First-principles data

Q: What does PBEsol+DMFT give for Fe4Pt5Ni [P4/mmm] (under 3 GPa pressure)?
A: The largest lasting moment of a d shell in the paramagnet is 2.632 μB and the largest instantaneous moment of a d shell is 2.852 μB.